Computed values

Within r²SCAN, TaW3Ir4 in Pmm2 (slab: large) (remark: −1.33 eV on another face) is found to have an adsorption energy of NH₃ calculated with the r²SCAN functional of -1.00 eV.
Within r²SCAN, the rhombohedral terbium tantalum carbide TbTaC₂(101̄4) surface in R3̄m (slab: large) is found to have an adsorption energy of NH₃ calculated with the r²SCAN functional of -0.78 eV.
AcRh2Ge in Cmcm (slab: large) was studied in r²SCAN, where its adsorption energy of NH₃ calculated with the r²SCAN functional equals -0.92 eV.
Within r²SCAN, the orthorhombic copper platinum oxide CuPt₂O₆(110) surface in Pnnm (slab: large) is found to have an adsorption energy of NH₃ calculated with the r²SCAN functional of -2.37 eV.